Calculated properties

When CuNiRh6 [C2/m] is calculated with DFT-r2SCAN, the near-Fermi-level density of states (DOS, window half-width ≈ 0.2 eV) is 1.042 states/eV per atom, the near-EF spin polarization is -18.78 % and the highest spin magnetic moment among all atomic sites is 0.928 Bohr magnetons. We ran rev-vdW-DF2 on GeIrPtSi [Pm] (+1.5% (010) biaxial strain, out-of-plane dimension fixed) and found that its near-Fermi-level density of states (DOS, window half-width ≈ 0.2 eV) is 0.171 states/eV per atom, its strain energy is 8.650 meV/atom and its mean biaxial stress (tension positive) is 5.664 GPa. We ran DFT-PBEsol on MoNb4Ta4 [I4/mmm] and found that its near-Fermi-level density of states (DOS, window half-width ≈ 0.2 eV) is 1.183 states/eV per atom. When hexagonal B2Hf is calculated with SCAN, the near-Fermi-level density of states (DOS, window half-width ≈ 0.2 eV) is 0.089 states/eV per atom. We ran rev-vdW-DF2 on AlCoCuRu [P4mm] ([001], [110] shear strain component = +2.25%) and found that its near-Fermi-level density of states (DOS, window half-width ≈ 0.2 eV) is 1.216 states/eV per atom, its average Fermi velocity is 2.550 10⁵ m/s, its near-EF spin polarization is -35.50 % and its highest spin magnetic moment among all atomic sites is 0.969 Bohr magnetons. We ran r2SCAN+rVV10 on Cl6Re [P-31m] (under biaxial strain of -1% in the (0001) plane) and found that its near-Fermi-level density of states (DOS, window half-width ≈ 0.2 eV) is 0.477 states/eV per atom, its near-EF spin polarization is 99.64 %, its highest spin magnetic moment among all atomic sites is 0.935 Bohr magnetons, its strain energy is 1.066 meV/atom and its mean biaxial stress (tension positive) is -0.521 GPa. When ordered Si0.5Ge0.5 [I-4m2] (constrained to the SiSn lattice) is calculated with DFT-r2SCAN, the near-Fermi-level density of states (DOS, window half-width ≈ 0.2 eV) is 0.432 states/eV per atom and the average Fermi velocity is 11.88 10⁵ m/s. When Co2Mo3Nb4 [P-3m1] is calculated with MS-PBEl, the near-Fermi-level density of states (DOS, window half-width ≈ 0.2 eV) is 0.861 states/eV per atom, the near-EF spin polarization is 24.68 % and the highest spin magnetic moment among all atomic sites is 1.509 Bohr magnetons. We ran revTPSS on YPd5Te [P4/mmm] and found that its near-Fermi-level density of states (DOS, window half-width ≈ 0.2 eV) is 0.385 states/eV per atom. When Au6La2Tl [P-3m1] is calculated with vdW-DF3-opt2, the near-Fermi-level density of states (DOS, window half-width ≈ 0.2 eV) is 0.452 states/eV per atom. When AsBi2Hf6 [P-62m] is calculated with rev-vdW-DF2, the near-Fermi-level density of states (DOS, window half-width ≈ 0.2 eV) is 0.754 states/eV per atom. When CuGeSbSe [R3m] is calculated with DFT-r2SCAN, the near-Fermi-level density of states (DOS, window half-width ≈ 0.2 eV) is 0.098 states/eV per atom. We ran DFT-r2SCAN on CaLa2Zn6 [P6/mmm] (uniaxially strained by -0.75% along [0001]) and found that its near-Fermi-level density of states (DOS, window half-width ≈ 0.2 eV) is 0.668 states/eV per atom, its strain energy is 0.244 meV/atom and its longitudinal stress in uniaxial tension (+) or compression (−) is -0.310 GPa. We ran DFT-PBEsol on CFe2RuZn [P4/mmm] (pressurized to 10 GPa) and found that its near-Fermi-level density of states (DOS, window half-width ≈ 0.2 eV) is 0.732 states/eV per atom, its near-EF spin polarization is -20.69 %, its highest spin magnetic moment among all atomic sites is 1.725 Bohr magnetons, its magnetocrystalline anisotropy energy (MAE, easy axis positive) is 0.142 meV/atom, its Ku is 2.108 MJ/m³ and its orbital magnetic moment of the most magnetic element is 0.048 Bohr magnetons. When Au2Cd2La [I4/mmm] is calculated with DFT-r2SCAN, the near-Fermi-level density of states (DOS, window half-width ≈ 0.2 eV) is 0.503 states/eV per atom. When AgAuPd2Sn4 [P-3m1] (uniaxially strained by +0.5% along [0001]) is calculated with DFT-r2SCAN, the near-Fermi-level density of states (DOS, window half-width ≈ 0.2 eV) is 0.351 states/eV per atom, the strain energy is 0.058 meV/atom and the longitudinal stress in uniaxial tension (+) or compression (−) is 0.411 GPa. When SSe3Te2Ti3 [P3m1] (constrained to the Zr3SSe3Te2 lattice) is calculated with r2SCAN-L, the near-Fermi-level density of states (DOS, window half-width ≈ 0.2 eV) is 0.483 states/eV per atom. When FeMn [P6mm] is calculated with DFT (LDA), the near-Fermi-level density of states (DOS, window half-width ≈ 0.2 eV) is 1.294 states/eV per atom, the near-EF spin polarization is -32.29 % and the highest spin magnetic moment among all atomic sites is 3.620 Bohr magnetons. When GeSi7C2 [R3m] (-1.5% biaxial strain in the (11-20) plane, other dimensions held) is calculated with GFN1-xTB (tight binding), the near-Fermi-level density of states (DOS, window half-width ≈ 0.2 eV) is 0.076 states/eV per atom. When Fe5Pt2 [C2/m] is calculated with DFT (LDA), the near-Fermi-level density of states (DOS, window half-width ≈ 0.2 eV) is 0.893 states/eV per atom, the near-EF spin polarization is -29.65 % and the highest spin magnetic moment among all atomic sites is 2.720 Bohr magnetons. When FePd [R-3m] is calculated with rMS-RPBEl, the near-Fermi-level density of states (DOS, window half-width ≈ 0.2 eV) is 0.895 states/eV per atom, the average Fermi velocity is 3.953 10⁵ m/s, the near-EF spin polarization is -67.70 % and the highest spin magnetic moment among all atomic sites is 3.071 Bohr magnetons. Measurements on FePd (CuAuI type, P4/mmm) find an ordered moment of 2.85 μB (for Fe). We ran HSE03 on Zr4SnC2Se [P-6m2] (-2.25% biaxial strain in the (0001) plane) and found that its near-Fermi-level density of states (DOS, window half-width ≈ 0.2 eV) is 0.307 states/eV per atom. We ran GFN1-xTB (tight binding) on Nb2Se3 [P21/m] (under biaxial strain of +1.2% in the (100) plane) and found that its near-Fermi-level density of states (DOS, window half-width ≈ 0.2 eV) is 1.056 states/eV per atom and its mean biaxial stress (tension positive) is 1.411 GPa. We ran DFT-PBEsol on Au3Cu2Sb [Cmmm] and found that its near-Fermi-level density of states (DOS, window half-width ≈ 0.2 eV) is 0.310 states/eV per atom, its Voigt–Reuss–Hill shear modulus is 12.64 GPa, its aggregate Young's modulus Y (VRH) is 36.77 GPa, its isotropic Poisson ratio (VRH) is 0.455, its isotropic aggregate VP is 3.284 km/s and its aggregate shear-wave velocity VS is 0.945 km/s.